First-principles data

Within DFT (r2SCAN), ordered PtSi0.25Ge0.75 (#6) (under biaxial strain of -2% in the (100) plane) is found to have a longest center-to-vertex distance in the Pt coordination polyhedron of 3.119 Å and a lattice strain perpendicular to the (100) planes of 2.307 %.